Sr2ZrPbO6 (Pm) by DFT (r2SCAN) -> formation energy per atom -2.6 eV atom⁻¹
MgZn3Se2Te2 (P3m1) by DFT (r2SCAN) -> formation energy per atom -0.8 eV atom⁻¹